{"compound": "CsZn4As3", "space_group": "#123", "system": "(001) slab", "method": "the study of adsorption in HSE06 (starting from r²SCAN's structures)", "remark": "at this coverage", "HSE06 adsorption energy of H [eV]": 1.599, "HSE06 adsorption energy of H relative to that of CO [eV]": 1.69}
{"compound": "NaRh4As3", "space_group": "#123", "system": "(001) slab", "method": "the study of adsorption in HSE06 (starting from r²SCAN's structures)", "HSE06 adsorption energy of H [eV]": 0.16, "adsorption energy E_ads of CO calculated with the HSE06 hybrid functional [eV]": -0.16, "HSE06 adsorption energy of H relative to that of CO [eV]": 0.32}